Calculated properties

crystal, system, method, remark, result
β-Si3N4(10-10) with a mixed termination of 4.5 NH2 nm⁻² and 4.5 NH nm⁻², "etch step (*N)SiF3 + HF(g) + HF(g) → *NH + HF(g) + SiF4(g) (HF breaking the last Si-N back bond, with a second HF as the proton's relay; once the site has reacted with 2 HF; the site also has a dative bond to *NH2), 1.32 nm² cell", r2SCAN+rVV10, not checked against measurements, overall reaction energy (isolated reactants to isolated products) -0.42 eV
Ir(acac)(ads) + O(ads) → Ir(ads) + CH3C(O)2CHC(CH3)O(ads) on Ir(100), acac: acetylacetonate, optB88-vdW//rev-vdW-DF2, this method puts whole depositions too far uphill, "reaction energy relative to isolated adsorbed species, without coadsorbate interactions 0.42 eV"
reaction Hf(N(CH3)2)3(NH)* → Hf(N(CH3)2)3N* + H* on Hf/N-terminated HfN(100), -, rev-vdW-DF2, this method puts whole depositions too far uphill, "reaction energy relative to isolated adsorbed species, without coadsorbate interactions 0.21 eV"
(10-10) face of AlN with all outermost Al singly NH2-terminated and all outermost N singly H-terminated, "reaction N-H* + ZrCl4 → N-ZrCl3* + HCl (first ligand exchange), 0.93 nm² cell", r2SCAN+rVV10, not checked against measurements; other bonds change too, overall reaction energy ΔE (isolated reactants → isolated products) -0.51 eV; E(adsorbed products before desorption) − E(separated reactants) -2.22 eV; desorption energy of the gas-phase product 1.70 eV
reaction Al(CH3)* → Al* + CH3* on Al-terminated Al3Ti(110) precovered with 10.7 C per nm², 1.4 nm² cell, rev-vdW-DF2, this method puts whole depositions too far uphill; the surface itself rearranges; the layer rearranges into a lower form than its reference; the layer has a lower arrangement that the search missed; may include a further rebuilding of the surface, "reaction energy relative to isolated adsorbed species, without coadsorbate interactions -0.12 eV"
the reaction Si2H6* + F* → SiH3SiH2* + HF* on Mo/Si-terminated tetragonal MoSi2(110), -, rev-vdW-DF2, not checked against measurements; an adsorbate has partly split, "reaction energy relative to isolated adsorbed species, without coadsorbate interactions 0.63 eV"
reaction Hf(N(CH3)2)(Cp)* → Hf(N(CH3)2)* + (Cp)* on Si-terminated HfSi(210) (axes b < c < a), -, RPBE//rev-vdW-DF2, this method puts whole depositions too far uphill, "reaction energy relative to isolated adsorbed species, without coadsorbate interactions 1.54 eV"
otherwise clean 2×1-reconstructed Si(001) surface, "reaction I* + H* → HI(g) (recombinative desorption) at neighbouring atoms of two dimers in one row (Si-I and Ge-H), 2.36 nm² cell", HSE06-D3(BJ)//r2SCAN+rVV10, "not checked against measurements; a state with two lone dangling bonds may have a lower, spin-polarized form", E(separated products) − E(initial state) 2.51 eV
the reaction N2H4* → NH2NH* + H* on Ru(10-15) precovered with 8.9 NH per nm², 1.35 nm² cell, rev-vdW-DF2, not checked against measurements, "reaction energy relative to isolated adsorbed species, without coadsorbate interactions -0.11 eV"
amorphous As2Se3, "reaction As-Se + HCl → As-Cl + H-Se of one molecule with one As-Se bond, mean over 3 typical bonds", PBE0-D3(BJ) on r2SCAN+rVV10 geometries, the same calculation in r2SCAN+rVV10 missed its lab check on reaction energies; a learned potential made the glass; many such bonds gave no path; at some sites it includes a lasting rearrangement of the glass, "net reaction energy E_rxn (reference: molecule in vacuum and empty glass matrix, negative values favorable) 0.21 eV"
*CH3COH → *CH3CO + *H over Pt(111), -, optB88-vdW//rev-vdW-DF2, not checked against measurements, "reaction energy relative to isolated adsorbed species, without coadsorbate interactions -0.08 eV"
reaction Ni(tmeda)(C2H5)Cl* → Ni(tmeda)(C2H4)Cl* + H* on Al-terminated Ni2Al3(10-11), tmeda: tetramethylethylenediamine, r2SCAN+rVV10//rev-vdW-DF2, this method puts whole depositions too far uphill; a bond is so stretched that an adsorbate may be little more than its pieces; a pose with a barely broken bond is lower, "reaction energy relative to isolated adsorbed species, without coadsorbate interactions 0.27 eV"